{"formula": "Co5Ni6V", "sg": "No. 71", "xc": "r2SCAN", "electrons per atom (filled shells, V 3d)": 4.0, "band centre from the Fermi level (filled shells, V 3d) [eV]": -2.71, "electrons per atom (filled shells, Co 3d)": 7.7, "band centre from the Fermi level (filled shells, Co 3d) [eV]": -2.97, "electrons per atom (filled shells, Ni 3d)": 8.8, "band centre from the Fermi level (filled shells, Ni 3d) [eV]": -2.43}
{"formula": "Al3Ni2Ti", "sg": "No. 123", "xc": "r2SCAN", "plasma frequency [eV]": 4.33, "rms Fermi velocity [×10⁵ m/s]": 4.49, "resistivity times mean free path [×10⁻¹⁶ Ω m²]": 12.5, "lowest plasma frequency [eV]": 3.98, "highest plasma frequency [eV]": 4.50, "resistivity times mean free path along best axis [×10⁻¹⁶ Ω m²]": 11.0}
{"formula": "RbBeGaBr4", "sg": "P21/m", "xc": "r2SCAN+rVV10", "volume [Å³/atom]": 29.2}
{"formula": "SrCu3Hf4O12", "sg": "Im-3", "xc": "r2SCAN+U", "mean Bader charge (Sr) [e]": 1.58, "mean Bader charge (Cu) [e]": 1.20, "mean Bader charge (Hf) [e]": 2.72, "mean Bader charge (O) [e]": -1.34}
{"formula": "Fe6SnY12", "sg": "No. 204", "xc": "r2SCAN", "magnetisation [T]": 0.22, "spin polarisation at Fermi level [%]": -11}
{"formula": "Mg2Ir2Al3", "sg": "C2/m", "xc": "r2SCAN", "permittivity at 633 nm (ε1)": -3.2, "permittivity at 633 nm (ε2)": 11}
{"formula": "CaPd6Ti", "sg": "No. 123", "xc": "r2SCAN", "width of hyperbolic range [eV]": 0.00, "mean interband ε2 from 800 to 2500 nm": 22}
{"formula": "F5O2Ta", "sg": "No. 44", "xc": "r2SCAN+rVV10", "density [g/cm³]": 4.22}